When Sc₃VO₆ in Ia-3 is calculated with HSE06, on the structure from r²SCAN+U, the electronic permittivity is 4.10.
We ran r²SCAN on In₂TiO₅ in Pnma and found that its electronic permittivity is 4.97, its lowest optical vibration at Γ is 71 cm⁻¹, its highest vibration at Γ, with the longitudinal shift is 847 cm⁻¹, its lowest polar vibration is 78 cm⁻¹ and its static birefringence is 1.10.
We ran HSE06 on Li₂Ti₄O₉ in C2/m and found that its electronic permittivity is 3.76, its lowest optical vibration at Γ is 88 cm⁻¹ and its highest vibration at Γ, with the longitudinal shift is 1000 cm⁻¹.
When chalcopyrite CuAlS₂ is calculated with r²SCANh, the electronic permittivity is 5.56, the lowest optical vibration at Γ is 82 cm⁻¹ and the highest vibration at Γ, with the longitudinal shift is 500 cm⁻¹.
When corundum-type In₂S₃ is calculated with HSEsol, the electronic permittivity is 7.52, the lowest optical vibration at Γ is 66 cm⁻¹ and the highest vibration at Γ, with the longitudinal shift is 353 cm⁻¹. In the lab, In2S3 (I41/amd) shows an electronic permittivity of 6.5.
We ran r²SCAN0 on Al₉Si₂O₁₆(BO₃) in Pmn2₁ and found that its electronic permittivity is 2.54, its lowest optical vibration at Γ is 95 cm⁻¹ and its highest vibration at Γ, with the longitudinal shift is 1401 cm⁻¹.
We ran HSE06, on the structure from r²SCAN+U on MgV₂O₅ in Cmcm and found that its electronic permittivity is 3.40.
When KNb₃O₈ in Pmmn is calculated with HSE06, the electronic permittivity is 3.51, the lowest optical vibration at Γ is 55 cm⁻¹ and the highest vibration at Γ, with the longitudinal shift is 1026 cm⁻¹.
We ran r²SCAN on CdS2O3·2H2O in P21/c and found that its electronic permittivity is 3.01.
When Ba₈Ti₃Nb₄O₂₄ in P-3m1 is calculated with r²SCANh, the electronic permittivity is 4.84, the lowest optical vibration at Γ is -222 cm⁻¹ and the highest vibration at Γ, with the longitudinal shift is 883 cm⁻¹.
When calcite-type AlBO3 in R-3c is calculated with r²SCAN0, the electronic permittivity is 2.91, the lowest optical vibration at Γ is 331 cm⁻¹ and the highest vibration at Γ, with the longitudinal shift is 1497 cm⁻¹.
We ran HSEsol on zinc-blende GaP in F-43m and found that its electronic permittivity is 8.99, its lowest optical vibration at Γ is 371 cm⁻¹ and its highest vibration at Γ, with the longitudinal shift is 408 cm⁻¹. Experiment gives GaP (F-43m) an electronic permittivity of 9.11 (zincblende, 300 K, derived from refractive index data).
We ran HSE06 on BaSm₅Al₃Si₉ON₂₀ in P1 and found that its electronic permittivity is 4.73, its lowest optical vibration at Γ is -18 cm⁻¹ and its highest vibration at Γ, with the longitudinal shift is 1061 cm⁻¹.
When Na₅P₃O₁₀·6H₂O in P-1 is calculated with r²SCAN, the electronic permittivity is 2.17.
We ran r²SCAN on Ca2ZrO4 in Pbam and found that its electronic permittivity is 3.83, its lowest optical vibration at Γ is 102 cm⁻¹ and its highest vibration at Γ, with the longitudinal shift is 658 cm⁻¹.
We ran r²SCAN on Y₃In₅O₁₂ in Ia-3d and found that its electronic permittivity is 4.18, its lowest optical vibration at Γ is 61 cm⁻¹ and its highest vibration at Γ, with the longitudinal shift is 686 cm⁻¹.